RuAl [Pm-3m], Sn migration by the vacancy mechanism, on Ru's site, paired with a vacancy of Ru by RPBE on r2SCAN geometries (remark: the same calculation in r2SCAN missed its lab check; may not be converged with the cell's size; an upper bound) → diffusion activation energy at constant vacancy concentration 2.05 eV